First-principles data

When MoNi3Cu4 (P-4m2) is calculated with PET-OMat-S (machine-learned potential), the lowest optical phonon at the zone centre (negative if imaginary) is 120.9 cm⁻¹.
When Mo3Ir4Co (Cmm2) is calculated with MACE-MPA-0 (machine-learned potential), the lowest optical phonon at the zone centre (negative if imaginary) is 57.08 cm⁻¹.
We ran PET-MAD-S 1.6 (machine-learned potential) on Al2W5 (R-3m) and found that its lowest optical phonon at the zone centre (negative if imaginary) is 113.7 cm⁻¹.
When Ta5Ti3 (Im-3m) is calculated with r2SCAN meta-GGA, the lowest optical phonon at the zone centre (negative if imaginary) is -43.00 cm⁻¹.
We ran MACE-MPA-0 (machine-learned potential) on Zr4C2PSe (P-6m2) and found that its lowest optical phonon at the zone centre (negative if imaginary) is 89.10 cm⁻¹.
When Ba5Se4Te (I4/m) is calculated with PET-OMat-S (machine-learned potential), the lowest optical phonon at the zone centre (negative if imaginary) is 52.15 cm⁻¹.
When Rb2SrF2I2 (I4/mmm) is calculated with PBEsol+D3, the lowest optical phonon at the zone centre (negative if imaginary) is 38.38 cm⁻¹.
We ran CHGNet 0.3.0+D3(BJ) (machine-learned potential) on C6H16ClN (P31c) (at 2 GPa) and found that its lowest optical phonon at the zone centre (negative if imaginary) is 43.75 cm⁻¹.